First-principles data

compound & symmetry & functional & formation energy from the elements [eV atom⁻¹] \\
\hline
Zr$_2$Ni$_4$ZnAl & P-3m1, no. 164 & SevenNet-l3i5 (machine-learned potential) & -0.5 \\